Crystal & System & Method & Remark & (0/-2) charge transition level above the VBM of amorphous Si$_3$N$_4$ [eV] \\
\hline
a Si dangling bond (backed by three N) with As in place of the Si near the interface of SiO2 on Si3N4 & 6.8 Å into the amorphous Si3N4 from interface 1 & TASK & one site in one model; the same calculation in HSE06 missed its lab check & 2.62 \\